Simulation summary

non-crystalline Ge21Te14S65 (at.%) was studied in r2SCAN+rVV10 (remark: a learned potential made the glass), where its vibrational specific heat (harmonic, T = 100 K) equals 0.253 J/g·K, its vibrational specific heat (harmonic, T = 150 K) equals 0.324 J/g·K, its vibrational specific heat (harmonic, T = 200 K) equals 0.368 J/g·K, its vibrational specific heat (harmonic, T = 250 K) equals 0.395 J/g·K, its vibrational specific heat (harmonic, T = 300 K) equals 0.413 J/g·K and its vibrational specific heat (harmonic, T = 400 K) equals 0.433 J/g·K.

Within r2SCAN+rVV10, non-crystalline Ge27Sb25Se24S24 (at.%) (remark: a learned potential made the glass) is found to have a vibrational specific heat (harmonic, T = 100 K) of 0.217 J/g·K, a vibrational specific heat (harmonic, T = 150 K) of 0.262 J/g·K, a vibrational specific heat (harmonic, T = 200 K) of 0.285 J/g·K, a vibrational specific heat (harmonic, T = 250 K) of 0.298 J/g·K, a vibrational specific heat (harmonic, T = 300 K) of 0.305 J/g·K and a vibrational specific heat (harmonic, T = 400 K) of 0.314 J/g·K.